First-principles data

Calculations on a Ge-for-C substitution (Ge_C) in 4H-SiC (4H polytype, hexagonal (h) C site, charge +2, 2 unpaired electrons, no free-carrier scattering, 1e20 defects/cm³) with HSE06 (partly with r²SCAN force constants) + T-matrix and Boltzmann transport (remark: the same calculation in r2SCAN missed its lab check on dopants that give free carriers; the defect's scattering is probably a little low; leaves out scattering by the defect's spin or reorientation; rough, as its electronic state depends on the k-points; the force constants are rough) yield an average phonon-defect relaxation rate 1/τ at 2 THz, force-constant change only of 110 ns⁻¹, an average phonon-defect relaxation rate 1/τ at 3 THz, force-constant change only of 440 ns⁻¹, an average phonon-defect relaxation rate 1/τ at 4 THz, force-constant change only of 130 ns⁻¹, an average phonon-defect relaxation rate 1/τ at 6 THz, force-constant change only of 170 ns⁻¹, an average phonon-defect relaxation rate 1/τ at 8 THz, force-constant change only of 240 ns⁻¹ and an average phonon-defect relaxation rate 1/τ at 12 THz, force-constant change only of 140 ns⁻¹.